Simulation summary

With PBEsol, we obtain for Ti4CN3 in P4/mmm (remark: doubtful: it includes the strain energy of another functional's geometry) a formation energy of -1.69 eV/atom.
Calculations on Mo₄SeTe₇ in P3m1 with LDA yield a formation energy of -0.36 eV/atom.
With PBEsol, we obtain for CdGaGeH in P3m1 (remark: doubtful: it includes the strain energy of another functional's geometry) a formation energy of 0.25 eV/atom.
With PBE, we obtain for Tm₃Ni₁₃B₂ in P6/mmm a formation energy of -0.45 eV/atom.
With rev-vdW-DF2, we obtain for CoAuSn4 in C2/m a formation energy of 0.04 eV/atom.
When CuI (F-43m) is measured, the formation enthalpy is -67.8 kJ/mol (298.15 K). With PBE+D2, we obtain for wurtzite CuI a formation energy of -0.31 eV/atom.
Calculations on Cu3NF3 in Pm-3m with PBE yield a formation energy of -0.60 eV/atom.
When FeI2 (P-3m1) is measured, the formation enthalpy is -105 kJ/mol (298 K). With PW91, we obtain for CdI2-type FeI₂ (remark: doubtful: it includes the strain energy of another functional's geometry) a formation energy of -0.32 eV/atom.
Calculations on TiW₃ in P2/m with SevenNet-0 (machine-learned potential) yield a formation energy of -0.21 eV/atom.
Calculations on Fe2Co5Cu3 in P3m1 with SevenNet-0 (machine-learned potential) yield a formation energy of 0.07 eV/atom.
With PBE, we obtain for LiAlPI in P6₃mc (remark: doubtful: it includes the strain energy of another functional's geometry) a formation energy of -0.17 eV/atom.
With PBEsol, we obtain for FePI in Pmn2₁ a formation energy of -0.17 eV/atom.